{"formula": "interstitial hydrogen near the SiO2-on-Si0.75Ge0.25(001) interface, Si0.75Ge0.25 strained to Si", "case": "site 6.8 Å into the Si0.75Ge0.25 layer from interface 2, +1 charge state bonded to 1 Ge + 1 Si, -1 charge state bonded to 1 Si", "xc": "TASK", "remark": "one site in one model; a metastable level in HSE06; its depth differs with its charge; the same calculation in HSE06 missed its lab check", "(0/-1) charge transition level above the VBM of Si0.75Ge0.25 [eV]": 0.25}
{"formula": "O vacancy with added 2 H near the interface of HfO2/SiO2 on Si0.75Ge0.25(001) strained to Si", "case": "interface 1: top Si0.75Ge0.25(001) face/a-SiO2, site 0.1 Å into the SiO2", "xc": "TASK", "remark": "one site in one model; one charge is only metastable; the passivant doesn't stay bonded at the defect; its depth differs with its charge; the same calculation in HSE06 missed its lab check", "(+2/0) charge transition level above the VBM of Si0.75Ge0.25 [eV]": -1.78}